* C (Fd-3m), -0.8% uniaxial strain along [001]: GGA-PBEsol strain energy Es 1.576 meV per atom, uniaxial stress (tension positive) -8.375 GPa
* zinc-blende AlAs (F-43m), +1.6% uniaxial strain along [001]: PET-OMAD-S (machine-learned potential) strain energy Es 1.246 meV per atom, uniaxial stress (tension positive) 1.098 GPa
* LiAlSi (F-43m), +1% biaxial strain in the (110) plane: PBEsol+D3(BJ) strain energy Es 1.692 meV per atom, mean in-plane stress σ∥ (positive = tensile) 1.615 GPa
* rock-salt MgSe (Fm-3m), +1.5% uniaxial strain along [110]: PET-MAD-S 1.6 (machine-learned potential) strain energy Es 1.525 meV per atom, uniaxial stress (tension positive) 1.611 GPa
* antifluorite Li2Se, biaxially strained by +2% in the (111) plane, cell otherwise fixed: GGA-PBEsol strain energy Es 3.292 meV per atom, mean in-plane stress σ∥ (positive = tensile) 1.626 GPa
* cubic KO3Ta, +1% (001) biaxial strain: r²SCAN strain energy Es 3.684 meV per atom, mean in-plane stress σ∥ (positive = tensile) 4.871 GPa
* zincblende BeSe (#216), under uniaxial strain of -0.75% in the [111] direction: PET-OMAD-S+D3(BJ) (machine-learned potential) strain energy Es 0.496 meV per atom, uniaxial stress (tension positive) -1.258 GPa
* hcp Ag (P63/mmc), +0.5% biaxial strain in the (0001) plane: GFN1-xTB (tight binding) strain energy Es 0.353 meV per atom, mean in-plane stress σ∥ (positive = tensile) 0.641 GPa
* wurtzite OZn (#186), under uniaxial strain of -2% in the [0001] direction: PET-OMAD-S+D3(BJ) (machine-learned potential) strain energy Es 2.055 meV per atom, uniaxial stress (tension positive) -2.656 GPa
* δ-NTi, under uniaxial strain of +2.4% in the [001] direction: GFN1-xTB (tight binding) strain energy Es 4.660 meV per atom, uniaxial stress (tension positive) 5.851 GPa
* As2BGa (#160), -0.75% (0001) biaxial strain: PBE+D4 strain energy Es 1.453 meV per atom, mean in-plane stress σ∥ (positive = tensile) -1.602 GPa
* ω-Ti, sheared by +0.75% between the [11-20] and [0001] axes: EAM (force field) strain energy Es 0.048 meV per atom, shear stress σs 0.113 GPa
* ScInN2 (R3m), -1.6% biaxial strain in the (0001) plane: LDA strain energy Es 6.788 meV per atom, mean in-plane stress σ∥ (positive = tensile) -4.757 GPa
* ZB AsGa, +3% (111) biaxial strain: MS2 strain energy Es 20.09 meV per atom, mean in-plane stress σ∥ (positive = tensile) 4.056 GPa
* alpha-BeO4S, biaxially strained by +2% in the (001) plane, cell otherwise fixed: SevenNet-l3i5 (machine-learned potential) strain energy Es 1.793 meV per atom, mean in-plane stress σ∥ (positive = tensile) 1.139 GPa
* Al2GaNP2 (#156), biaxially strained by -2.25% in the (0001) plane, cell otherwise fixed: r²SCAN strain energy Es 14.29 meV per atom, mean in-plane stress σ∥ (positive = tensile) -6.221 GPa